Calculated properties

Formula; Symmetry; Case; Theory; Remark; Result
La2Ru2Ga2C; C2/m; -; DFT (r2SCAN); -; density of states within about 0.2 eV of the Fermi level 0.469 states/eV per atom
BaZn₃Ga; I4mm; -; r²SCAN+D3(BJ)-ATM+SOC; -; density of states within about 0.2 eV of the Fermi level 0.525 states/eV per atom
RuPt₃ (110); P4/mmm; film 7.7 angstroms in thickness; DFT (PBEsol); doubtful; density of states within about 0.2 eV of the Fermi level 1.418 states/eV per atom
IrNiSe₄; C2/m; ultrathin sheet, 3-layer; r²SCAN+rVV10; -; density of states within about 0.2 eV of the Fermi level 0.517 states/eV per atom
ZrB12; Fm-3m; (001) surface, 11.0 Å film; MVS; -; density of states within about 0.2 eV of the Fermi level 0.152 states/eV per atom
LaAuCuGa2; P4/nmm; (110) surface, 8.7 Å film; hybrid DFT (HSE06); doubtful; density of states within about 0.2 eV of the Fermi level 0.384 states/eV per atom
PdSe₂; -; thin (112̄0)-oriented layer, thickness of about 8 Å, with substitution of the outermost Pd by Pt; DFT (r2SCAN); -; density of states within about 0.2 eV of the Fermi level 0.565 states/eV per atom
HfNb₂Se₆; C2/m; ultrathin sheet, 1 layer thick; rev-vdW-DF2; -; density of states within about 0.2 eV of the Fermi level 0.607 states/eV per atom
Fe6Co; R-3; (11-20) surface, 15.7 Å film; DFT (PBEsol); -; "density of states within about 0.2 eV of the Fermi level 0.936 states/eV per atom; spin polarisation near the Fermi level 5.09 %; largest spin moment on one atom 2.741 μB"
Ni3P; Cmcm; (001) surface, 6.6 Å film; hybrid DFT (HSE06); -; density of states within about 0.2 eV of the Fermi level 0.362 states/eV per atom
Sc₂As (001); P4/nmm; film 14.8 angstroms in thickness; vdW-DF-cx; -; density of states within about 0.2 eV of the Fermi level 0.942 states/eV per atom
BaGa₃Al; I4mm; -; r²SCAN+SOC; -; density of states within about 0.2 eV of the Fermi level 0.259 states/eV per atom
Ti₂NbSb (110); P4/mmm; film 4.9 angstroms in thickness; DFT (r2SCAN); -; density of states within about 0.2 eV of the Fermi level 1.037 states/eV per atom
NpAs (001); Fm3̄m; film 5.7 angstroms in thickness; optPBE-vdW; -; "density of states within about 0.2 eV of the Fermi level 2.497 states/eV per atom; spin polarisation near the Fermi level 97.51 %; largest spin moment on one atom 3.833 μB"
NbRu₂RhAl₂ (110); P4mm; film 8.6 angstroms in thickness; DFT (PBEsol); -; density of states within about 0.2 eV of the Fermi level 0.608 states/eV per atom
Ti₅RhPd₄ (101); P4/mmm; film 8.4 angstroms in thickness; DFT (PBEsol); -; density of states within about 0.2 eV of the Fermi level 1.395 states/eV per atom
NdScGe (001); I4/mmm; film 7.9 angstroms in thickness; WC; -; "density of states within about 0.2 eV of the Fermi level 6.086 states/eV per atom; spin polarisation near the Fermi level 94.10 %; largest spin moment on one atom 3.454 μB"
RhPt₃ (112̄0); R3̄m; film 4.1 angstroms in thickness; hybrid DFT (HSE06); -; density of states within about 0.2 eV of the Fermi level 1.168 states/eV per atom
ScPdIn₂ (001); Cmcm; film 7.3 angstroms in thickness; hybrid DFT (HSE06); -; density of states within about 0.2 eV of the Fermi level 0.463 states/eV per atom
Ru₂Si (100); C2/m; film 9.7 angstroms in thickness; MGGAC; -; density of states within about 0.2 eV of the Fermi level 0.759 states/eV per atom
CaPdPtGe₂ (100); P4/nmm; film 4.3 angstroms in thickness; DFT (PBEsol); doubtful; density of states within about 0.2 eV of the Fermi level 0.453 states/eV per atom
HfAu₅; Cmmm; -; DFT (PBEsol); -; "density of states within about 0.2 eV of the Fermi level 0.456 states/eV per atom; shear modulus (Hill average) 35.66 GPa; Young's modulus (Hill average) 99.91 GPa; Poisson's ratio (Hill average) 0.401; longitudinal speed of sound in a polycrystal 3.427 km/s; transverse speed of sound in a polycrystal 1.395 km/s"
Y2Fe2CSn2; C2/m; (010) surface, 4.1 Å film; DFT (r2SCAN); -; density of states within about 0.2 eV of the Fermi level 0.647 states/eV per atom
Ni₂AuIn (101̄0); P6mm; film 5.8 angstroms in thickness; hybrid DFT (HSE06); doubtful; density of states within about 0.2 eV of the Fermi level 0.298 states/eV per atom
CaAuAl (101̄0); P6̄2m; film 18.5 angstroms in thickness; hybrid DFT (HSE06); -; density of states within about 0.2 eV of the Fermi level 0.347 states/eV per atom
La₃Ni₂Si₃ (110); Cmcm; film 7.6 angstroms in thickness; r²SCAN+rVV10; -; density of states within about 0.2 eV of the Fermi level 0.732 states/eV per atom
Pd₈In (110); I4/mmm; film 11.8 angstroms in thickness; DFT (r2SCAN); -; density of states within about 0.2 eV of the Fermi level 1.177 states/eV per atom
TaIrCo (101̄0); P6₃/mmc; film 14.6 angstroms in thickness; DFT (r2SCAN); -; density of states within about 0.2 eV of the Fermi level 0.695 states/eV per atom
IrPt₈ (001); I4/mmm; film 5.8 angstroms in thickness; hybrid DFT (HSE06); -; density of states within about 0.2 eV of the Fermi level 0.930 states/eV per atom
SrCa₂Au₃; P4/mmm; -; DFT (r2SCAN); -; density of states within about 0.2 eV of the Fermi level 0.649 states/eV per atom
HfTaGe; P4/nmm; (100) surface, 9.5 Å film; hybrid DFT (HSE06); -; density of states within about 0.2 eV of the Fermi level 0.625 states/eV per atom
Ta₂NbAsP₂ (010); Amm2; film 19.9 angstroms in thickness; vdW-DF; -; density of states within about 0.2 eV of the Fermi level 0.297 states/eV per atom